First-principles data

Q: What does r²SCAN give for the magnesium oxide Mg$_2$O in P4/nmm?
A: The E$_{form}$ is -1.9 eV per atom.

Q: What does G0W0 with the Bethe-Salpeter equation (from r2SCAN) give for SnP2S6 in R3?
A: The lowest direct exciton energy (G0W0+BSE) is 2.43 eV and the calculated excitonic binding energy entering the optical bandgap is 0.34 eV.

Q: What does r2SCAN+rVV10 give for SiSe$_3$ in Cmcm?
A: The volume per atom is 26 Å^3/atom.

Q: What does r²SCAN give for Al$_3$Cu$_4$Ni$_4$Co$_9$Y$_4$ in P6/mmm (remark: the magnetic order is undecided)?
A: The total magnetic moment per atom is 0.0 μB per atom.

Task: estimate the r²SCAN result for PtAu2ZrO5 in P-1.
Answer: D$_{calc}$ 11.08 g/cc, formation energy with respect to competing phases 95 meV per atom, cohesion energy 4.99 eV per atom and DOS(E$_F$) 0.15 per eV per atom

Q: What does HSE06 give for SrMgFe4O8 in P63/mcm?
A: The largest atom-resolved magnetic moment is 3.67 Bohr magnetons, the net magnetization is 0.00 T and the E(lowest non-FM order) − E(FM) is -326 meV per magnetic atom.

Q: What does r2SCAN+rVV10 give for V$_2$OS$_3$ in P$\bar{1}$ (remark: the magnetic order is undecided)?
A: The total magnetic moment per atom is 0.3 μB per atom.

Task: estimate the r²SCAN result for Al$_2$Mn$_4$Ni$_5$Be$_2$Ge$_5$O$_{24}$ in P1 (remark: the magnetic order is undecided).
Answer: total magnetic moment per atom 0.0 μB per atom